DFT results

a (001)-oriented orthorhombic Zr4GaC2 surface [Cmcm, #63] was studied in r²SCAN+rVV10, where its γ_surf equals 2.18 J/m².
Within r²SCAN+rVV10, the (010) surface of Sc4Sb3Se [Cmmm] is found to have a γ_surf of 0.72 J/m².
Within r2SCAN, a (11-20)-oriented CaCu5-type lanthanum pentanickel surface is found to have a γ_surf of 1.90 J/m².
Within RPBE, a (112)-oriented tetragonal IrIn3 surface [P4_2/mnm, #136] is found to have a γ_surf of 0.56 J/m².
a (111)-oriented tetragonal Zr4NbGa3 surface [I4/mcm, #140] was studied in r2SCAN, where its γ_surf equals 1.92 J/m².
a (001)-oriented tetragonal AgZnGaTe3 surface [I-42d, #122] was studied in r2SCAN, where its γ_surf equals 0.36 J/m².
The (30-31) surface of kagome FeSn [P6/mmm] was studied in r2SCAN, where its γ_surf equals 1.11 J/m².
Within r2SCAN, a (103)-oriented tetragonal ordered Ag2ZnGe0.125Si0.875Se4 surface [I-4, #82] is found to have a γ_surf of 0.43 J/m².
Within r²SCAN+rVV10, a (210)-oriented triclinic LiGeSbTe3 surface [P1, #1] is found to have a γ_surf of 0.36 J/m².
a (001)-oriented tetragonal ZrGa2 surface [I4_1/amd, #141] was studied in r²SCAN+rVV10, where its γ_surf equals 1.46 J/m².
Within r2SCAN, a (110)-oriented tetragonal ordered Tl3Cd0.125Zn0.875Cl5 surface [I-4m2, #119] is found to have a γ_surf of 0.15 J/m².
Within r2SCAN, a (201)-oriented orthorhombic Mn3Sn2 surface [Pnma, #62] is found to have a γ_surf of 1.04 J/m².
a (211)-oriented orthorhombic CaMg40Zn7N32 surface [Imm2, #44] was studied in r2SCAN, where its γ_surf equals 1.45 J/m².
a (111)-oriented orthorhombic Ba4CaSnSi8B4O28 surface [Fmm2, #42] was studied in r2SCAN, where its γ_surf equals 0.94 J/m².
Within r2SCAN, a (11-20)-oriented rhombohedral Sr7CdAl12O24Se2 surface [R3m, #160] (remark: perhaps lowered by a distortion) is found to have a γ_surf of 1.20 J/m².
a (101)-oriented AuCd-type MoPt surface was studied in r2SCAN, where its γ_surf equals 2.90 J/m².